DFT results

| formula | space group | case | functional | remark | result | experimental value |
|---|---|---|---|---|---|---|
| ordered Mg₀.₅Zn₁.₅LaAl₂ | C222, orthorhombic | Ga_Al defect (site 1 of 3), on 1 of 12 sublattice sites | hybrid DFT (HSE06) | - | mean density of states in a window of roughly ±0.4 eV centred on EF 0.273 states/eV per atom | - |
| Sc₆IrAg₅ | Immm, orthorhombic | - | r2SCAN+SOC | - | mean density of states in a window of roughly ±0.4 eV centred on EF 0.727 states/eV per atom | - |
| YZrZn2 | - | (110) film, about 7 Å thick (on the ordered crystal's own axes) | DFT (r2SCAN) | - | mean density of states in a window of roughly ±0.2 eV centred on EF 1.043 states/eV per atom | - |
| UPS | P4/nmm, tetragonal | (100)-oriented surface, slab thickness = 11.1 Å | MACE-MPA-0 (machine-learned potential) | - | surface energy 1.16 J/m² | - |
| MgCd2Zn3Te6 | Pmm2 | neutral Te vacancy (site 6 of 6), 24-atom cell, from the pure elements | DFT-PBEsol | - | ΔEf 2.53 eV | - |
| ScNaNb₂O₇ | C2, monoclinic | - | DFT (r2SCAN) | - | E_form -3.07 eV per atom | - |
| Mn₅Ir | P6̄2m, hexagonal | (101̄0)-oriented surface, slab thickness = 15.1 Å | HISS | - | work function 4.47 eV | - |
| ScCoAl₅ | P4/mmm, tetragonal | Au_Co defect, on 1 of 4 sublattice sites | TM | - | substitution energy 0.96 eV | - |
| CoNi₃ | P6̄m2, hexagonal | (112̄0)-oriented surface, slab thickness = 3.7 Å | EAM (force field) | - | surface energy 2.12 J/m² | - |
| Sr5CaZn6 | Cmmm | (010) surface, 8.0 Å film | AM05 | - | mean density of states in a window of roughly ±0.2 eV centred on EF 0.660 states/eV per atom | - |
| ordered Cd₀.₂₅Hg₀.₂₅Zn₀.₅Se | Cm, monoclinic | - | DFT-PBEsol | - | lattice parameter a 7.178 Å; lattice parameter b 4.145 Å; lattice parameter c 13.87 Å; crystallographic density Dx 6.209 g cm⁻³; mean nearest-neighbour distance 2.495 Å; mean bond length at the Se site for 4-fold coordination 2.549 Å | - |
| MoN | P63/mmc | neutral Mo vacancy (site 1 of 2), 32-atom cell | DFT (r2SCAN) | - | average outward movement of the atoms coordinating the defect site 0.045 Å; maximum host-atom displacement 0.192 Å | - |
| Sr₂Au₂Al | Fdd2, orthorhombic | (100)-oriented surface, slab thickness = 5.4 Å | r2SCAN+D4+SOC | doubtful: it includes the strain energy of another functional's geometry | surface energy 0.82 J/m² | - |
| NiAs-type BaO | P6₃/mmc, hexagonal | W_Ba defect, on 1 of 18 sublattice sites | r2SCAN+D3(BJ) | doubtful: the moment doesn't fit the electron count, so bands are partly filled on this k-mesh | calculated max. energy gap near EF 2.054 eV; calculated energy separation between the highest filled and lowest empty states 0.000 eV | undoped BaO (NaCl structure, Fm-3m): band gap = 3.98 eV (2 K, direct, at X) |
| Ga4P3As | P2221 | Te substituting for As, 1 in 4 | DFT-PBEsol | doubtful | substitution energy 1.15 eV | - |
| Y₅Ni₂Te | Fmmm, orthorhombic | I_Te defect, on 1 of 4 sublattice sites | SevenNet-0 (machine-learned potential) | - | substitution energy 1.12 eV | - |